zinc-blende CdTe (F-43m), Cr on Cd's site, net spin 3 μB at charge +1 and 4 μB at charge 0 by r²SCAN (remark: such barriers missed their lab check, and real ones can be far lower) → electron capture barrier from Marcus theory (initial charge state +1) 0.98 eV, Marcus barrier for hole capture in charge state 0 0.00 eV
wurtzite GaN (P63mc), O on N's site next to a vacancy of Ga, net spin 2 μB at charge 0 and 1 μB at charge -1 by HSE (remark: the spin is unsure; the carrier changes its orbital on the way; such barriers missed their lab check, and real ones can be far lower) → electron capture barrier from Marcus theory (initial charge state 0) 0.73 eV
silicon (Si), substitutional Zn atom complexed with interstitial Cu, net magnetization 2 μB (q = +1), 1 μB (q = 0) by HSE (remark: the spin is unsure; the carrier changes its orbital on the way; such barriers missed their lab check, and real ones can be far lower) → electron capture barrier from Marcus theory (initial charge state +1) 2.39 eV, ΔEb for hole capture, q = 0 (classical, from potential energy curves along the configuration coordinate) 0.00 eV, Marcus barrier for hole capture in charge state 0 0.01 eV
4H-silicon carbide, F replacing C complexed with a C monovacancy, both defects at cubic (k) sites of the C sublattice, net magnetic moment 0 μB at q = +1 and 1 μB at q = 0, not the lowest-energy form but a metastable one at q = +1 by HSE (remark: other motions may carry the capture; the carrier moves to other atoms on the way, and a lower barrier may exist; one vibration describes it poorly; such barriers missed their lab check, and real ones can be far lower) → electron capture barrier from Marcus theory (initial charge state +1) 0.13 eV
indium(III) phosphide (InP), As replacing In, net magnetization 0 μB (q = +2), 1 μB (q = +1) by HSE (remark: such barriers missed their lab check, and real ones can be far lower) → electron capture barrier from Marcus theory (initial charge state +2) 0.19 eV, ΔEb for hole capture, q = +1 (classical, from potential energy curves along the configuration coordinate) 0.16 eV, Marcus barrier for hole capture in charge state +1 0.13 eV
α-quartz silicon dioxide (P3221), Zr replacing Si complexed with an O monovacancy, net magnetization 0 μB (q = +2), 1 μB (q = +1), metastable geometry for q = +1 by HSE (remark: it has rearranged away from the named sites; one charge is never the lowest (negative U); an unsure charge correction; one vibration describes it poorly; such barriers missed their lab check, and real ones can be far lower) → Marcus barrier for hole capture in charge state +1 1.42 eV
monoclinic hafnium dioxide, Y replacing Hf complexed with an O monovacancy, O site with Hf coordination number 3 and average bond distance 2.08 Å, supercell moment 0 μB for charge -1, 1 μB for charge -2 by r²SCAN (remark: the pair isn't bound at some charges; one charge would lose its carrier to a band; from an extrapolated curve; such barriers missed their lab check, and real ones can be far lower) → electron capture barrier from Marcus theory (initial charge state -1) 0.25 eV
hexagonal La2O3 (P-3m1), Co on La's site, net spin 3 μB at charge -1 and 2 μB at charge -2, in a metastable form at charge -1 by HISS (remark: it has rearranged away from the named sites; the carrier changes its orbital on the way; such barriers missed their lab check, and real ones can be far lower) → electron capture barrier from Marcus theory (initial charge state -1) 0.02 eV